Simulation summary

## DB_In (back bonds to 2 As + 1 O) near the HfO2/InAs interface on the In-terminated (001) face of InAs, 0.3 Å into the InAs from interface 1, the upper cation-terminated (001) face of InAs against HfO2, total charge +1, reaction: In-H + H on an anion → bare In + H2
HISS results
remark: one path at one site in one model; the atom ends bonded to another, not bare; an end point may not be fully relaxed; not checked against measurements
energy of the final state relative to the neutral dangling bond alone, H2 in the gas and a hole at the valence edge of InAs: -1.08 eV